Calculations on α-quartz SiO2 in P3_221 with PET-OMat-S (machine-learned potential) yield an energy relative to the P1 phase of -33.10 meV atom⁻¹.

Calculations on tetragonal WO3 in P4/ncc with PET-OMat-S (machine-learned potential) (remark: doubtful) yield an energy relative to the P1 phase of -50.27 meV atom⁻¹.